First-principles data

GGA-PBEsol predicts that a neutral zirconium-site vacancy in rhombohedral Zr<sub>2</sub>VNi<sub>3</sub> (No. 166) (24-atom cell) has a density of states within about 0.4 eV of the Fermi level of 1.223 states/eV per atom, a spin polarisation near the Fermi level of 1.16 %, a net spin moment of the cell of 0.854 μB and a largest spin moment on one atom of 0.140 μB.

r²SCAN predicts that a neutral Co-on-Al antisite in Y3CoAl3Si2 (P31m) (27-atom cell) has a density of states within about 0.4 eV of the Fermi level of 0.336 states/eV per atom, a spin polarisation near the Fermi level of 0.28 %, a net spin moment of the cell of 1.852 μB and a largest spin moment on one atom of 1.701 μB.

r²SCAN predicts that neutral strontium on the tin site (site 2 of 3) in tetragonal Sr<sub>2</sub>MgGa<sub>3</sub>Sn<sub>4</sub> (No. 115) (30-atom cell) has a density of states within about 0.4 eV of the Fermi level of 0.330 states/eV per atom.

GGA-PBEsol predicts that tetragonal DyFeSi (No. 129) has a density of states within about 0.4 eV of the Fermi level of 2.240 states/eV per atom, a spin polarisation near the Fermi level of -65.85 % and a largest spin moment on one atom of 4.704 μB.

r²SCAN predicts that a neutral tungsten-site vacancy (next to 8 W) in cubic VW<sub>3</sub> (No. 225) (32-atom cell) has a density of states within about 0.4 eV of the Fermi level of 0.555 states/eV per atom.

HSE03 gives a palladium dopant on a nickel site (next to 6 Pt and 3 Y) in trigonal YPtNi (No. 157) (1 in 9) a density of states within about 0.4 eV of the Fermi level of 0.433 states/eV per atom.

r²SCAN+SOC predicts that neutral tantalum on the aluminum site in tetragonal TaCu<sub>2</sub>Al (No. 99) (32-atom cell) has a density of states within about 0.4 eV of the Fermi level of 0.393 states/eV per atom.

r²SCAN predicts that a mercury dopant on an aluminum site in orthorhombic Ni<sub>4</sub>Cu<sub>3</sub>Al (No. 25) (1 in 4) has a density of states within about 0.4 eV of the Fermi level of 0.799 states/eV per atom.